{"formula": "Fe(110) on BeO(10−10) (wurtzite structure)", "xc": "r2SCAN+rVV10 with HSE06 band edges", "electron barrier [eV]": 4.99}
{"formula": "I4/mmm MoSi2(001) on Fm-3m TiN(100)", "xc": "r2SCAN+rVV10", "work of separation [J/m²]": 1.55, "shortest distance across [Å]": 1.84, "contact potential [eV]": 1.80}